Compound  Space group  System  Theory  Remark  Result
IrK3O4  I4/mmm  -  DFT-r2SCAN  -  Ir spin moment magnitude (with SOC) 0.62 μ_B; O spin moment magnitude (with SOC) 0.21 μ_B; net spin moment with SOC 1.88 μB per formula unit
TlKGeSeS2  P-1  -  DFT-HSE06  -  theoretical lowest direct bandgap 2.69 eV; theoretical band-gap energy (incl. SOC) 2.31 eV; theoretical E_g^dir (with SOC) 2.58 eV
Ti4InSnC2  P-6m2  -  DFT-r2SCAN  -  K_0 142 GPa
Zr3Zn2Ga  Cmmm  -  DFT-r2SCAN  -  interband ε_2 averaged over 800–2500 nm 37
C18H13Cl2NO3  P-1  -  r²SCAN+rVV10  -  EFG V_zz (N) -8.15 ×10²¹ V/m²; EFG asymmetry parameter η at the N site 0.01; magnitude of C_Q(N) 4.03 MHz; position of the highest-frequency peak in the nitrogen NQR spectrum 3.03 MHz
DyY3N4  Pm-3m  -  DFT-HSE06  4f levels left out  theoretical lowest direct bandgap 1.03 eV
In3Ni3Y2La  Amm2  -  DFT-r2SCAN  -  absorption cross section per unit volume of a small sphere in water from 400 to 700 nm 15 μm²/μm³; absorption cross section per unit volume of a small sphere in water from 700 to 1350 nm 5.6 μm²/μm³
K3Nd3P4S16  C2/c  -  r²SCAN+rVV10  -  average Bader volume of K 21.3 Å3; average Bader volume of Nd 18.7 Å3; average Bader volume of P 10.0 Å3; average Bader volume of S 31.2 Å3
Sr3Au2Si4  C2/m  -  DFT-r2SCAN  -  partial DOS of Sr 4d states at E_F per eV and Sr atom 0.45; partial DOS of Au 5d states at E_F per eV and Au atom 0.11; partial DOS of Si 3p states at E_F per eV and Si atom 0.37
Cr3Tl2LiF12  C2  -  r²SCAN+U  -  shortest Cr–F bond length 1.85 Å; shortest Li–F bond length 1.93 Å; shortest Tl–F bond length 2.58 Å
Sn2CrSrF8  Pmmm  recoil-free γ-ray resonance absorption by tin-119  DFT-r2SCAN  -  δ_IS (Sn, rel. to CaSnO3 or SnO2) 4.51 mm/s; nuclear quadrupole splitting of Sn 0.88 mm/s; EFG V_zz (Sn) -9.47 ×10²¹ V/m²; EFG asymmetry parameter η at the Sn site 0.88
C2H8NO6P  P2_1/c  -  DFT-HSE06  -  theoretical lowest direct bandgap 7.15 eV; theoretical band-gap energy (incl. SOC) 7.15 eV
Ga3CuCa2Ge4  P-4m2  -  DFT-r2SCAN  -  real part of the dielectric function at 633 nm 5.4; ε_2 at 633 nm 23
RuVTa2  P4/mmm  -  DFT-r2SCAN  -  reflectivity at 450 nm 52 %; reflectivity at 550 nm 52 %; reflectivity at 633 nm 54 %; reflectivity at 650 nm 55 %
argyrodite-type TiAg8S6  -  -  r²SCAN shifted to the HSE06 gap  -  static index of refraction (electronic only) 2.86; ε_∞ 8.18; n(589 nm) 3.37; birefringence in the long-wavelength limit 0.014; Δn at 589 nm 0.123; lowest photon energy with direct absorption coefficient α_dir ≥ 1 μm⁻¹ 1.76 eV
WTaMnO6  P4_2nm  -  r²SCAN+U  -  normalized volume derivative of the magnetic moment, (V/M)(dM/dV) 0.17; bulk modulus B 196 GPa